Within PBE, Cs₄LiSiO₄ (P1̄) is found to have a volume of 40.9 Å3/atom.
Within r²SCAN+rVV10, Rb₂Si₅O₁₁ (C2) is found to have a volume of 16.7 Å3/atom.
Cd2SiO4 (Fddd) was studied in r²SCAN+rVV10, where its volume equals 12.4 Å3/atom.
Within r²SCAN+rVV10, K₂SiCl₆ (Fm3̄m) is found to have a volume of 24.1 Å3/atom.